First-principles data

When GaNi<sub>3</sub>Pt<sub>4</sub>(100) surface in I4/mmm, tetragonal (5.8-Å-thick slab) is calculated with DFT-HSE06 (remark: doubtful: the cells may be in different spin or electronic states, so their differences needn't come from the stated change), the work function is 4.8 eV.
When the (110) surface of Mo2RhNi in Pmmm (11.0 Å film) is calculated with DFT-HSE06, the work function is 4.9 eV.
When PdTa<sub>2</sub>(001) surface in Fmmm, orthorhombic (12.8-Å-thick slab) is calculated with DFT-HSE06, the work function is 4.7 eV.
When Mo<sub>2</sub>HfN<sub>3</sub>(10-10) surface in P6<sub>3</sub>22, hexagonal (8.7-Å-thick slab) is calculated with DFT-r2SCAN (remark: doubtful: the differences between the cells may be largely numerical noise or rounding), the work function is 3.4 eV.
When Al<sub>4</sub>PtSi(10-10) surface in R-3m, rhombohedral (6.1-Å-thick slab) is calculated with N12, the work function is 4.1 eV.
When SnHgCa(10-10) surface in P6<sub>3</sub>mc, hexagonal (4.2-Å-thick slab) is calculated with DFT (LDA), the work function is 3.9 eV.
We ran SOGGA on GaRhLa(11-20) surface in P6<sub>3</sub>/mmc, hexagonal (8.7-Å-thick slab) (remark: doubtful: the cells may differ in a second way, such as a distortion that only some of them made, so their differences needn't come from the stated change) and found that its work function is 3.7 eV.
We ran DFT-PBEsol on AuCaSr<sub>2</sub>(001) surface in Pnma, orthorhombic (10.7-Å-thick slab) and found that its work function is 2.6 eV.